Calculated properties

Within VASP (PBEsol), aluminum-doped 4H-SiC with a doping concentration of 10^18.3 cm⁻³, grown at 1350 °C, an anion share of 0.6 and a hydrogen pressure of 10^−1 bar (remark: hydrogen from H2 or its compound with the anion, whichever gives it the lower chemical potential) is found to have a log₁₀ of the free-hole density n$_h$ in cm⁻³ of 17.67, an acceptor level above the valence band maximum of 0.160 eV, a log10 of the compensating charge density in cm⁻³ of 12.34 and a supersaturation Δμ of -0.784 eV. As measured, Ca2ZnSi2O7 (P-421m) has a density of 3.4 g/cm³ (hardystonite, natural mineral, from specific gravity). Within DFT-r2SCAN, Ca2ZnSi2O7 in P-421m is found to have a calculated density of 3.42 g/cm^3, an energy relative to competing phases of 8 meV per atom and an atomisation energy per atom of 5.90 eV atom⁻¹. an OsScSi(11$\bar{2}$1) slab in P$\bar{6}$2m, hexagonal was studied in RPBE (remark: on the ScSi side of (11−21), nearest to Os and Si), where its RPBE activation energy for N$_2$ dissociation from the gas phase equals 0.44 eV, its ΔE‡(N$_2$* dissociation, RPBE) equals 0.85 eV and its RPBE transition-state energy for N$_2$ dissociation equals 0.44 eV. Within DFT-PBE, AlRe$_2$ in I4/mmm, tetragonal is found to have a formation enthalpy of -0.25 eV atom⁻¹. Within DFT-r2SCAN, CmRu$_2$C$_2$ in Fddd, orthorhombic is found to have a calculated density of 11.51 g/cm^3, an energy relative to competing phases of 63 meV per atom, an atomisation energy per atom of 6.43 eV atom⁻¹ and a DOS at the Fermi level of 0.50 per eV per atom. The (11-20) surface of BaSi2 in P6/mmm was studied in DFT-PBE, where its vacuum work function equals 3.01 eV. Cu$_2$SiO$_3$ in Cmc2$_1$, orthorhombic was studied in DFT-r2SCAN, where its atomic volume equals 13.4 Å^3/atom. Within VASP (PBEsol with hybrid band edges), germanium containing 10^20.35 aluminum atoms per cm³, grown in a 10^−1 bar hydrogen atmosphere at 650 °C and then heat-treated at 300 °C is found to have a log₁₀ of the free-hole density n$_h$ in cm⁻³ of 20.35. Within VASP (PBE), the cation-first ZnCd$_3$S$_2$Te$_2$/GaSb interface with GaSb under +0% strain (remark: positive if it keeps its carrier in the second material) is found to have a valence-band lineup of 1.04 eV and a conduction band edge discontinuity at the interface of -0.493 eV. Within DFT-r2SCAN, a Ga$_4$Nb$_5$(10$\bar{1}$0) slab in P6$_3$/mcm, hexagonal is found to have a vacuum work function of 4.71 eV. ScCs$_3$As$_2$ in Ibam, orthorhombic was studied in r²SCAN+rVV10, where its atomic volume equals 39.6 Å^3/atom. Within DFT-r2SCAN, PaTlO$_3$ in Pm$\bar{3}$m, cubic is found to have a bulk modulus B of 147 GPa.